{"compound": "Ti₅Si₃", "space_group": "P6₃/mcm", "system": "one He atom captured by the Ti monovacancy, lowest-energy Ti site, He coordinated by 8 Ti and 6 Si", "method": "r2SCAN+rVV10 on rescaled r2SCAN geometries", "remark": "not checked against measurements", "interstitial He–vacancy binding energy without zero-point correction (positive = attractive) [eV]": 0.86, "He–vacancy binding energy (relative to interstitial He, positive for attraction, with r2SCAN ZPE correction) [eV]": 0.85}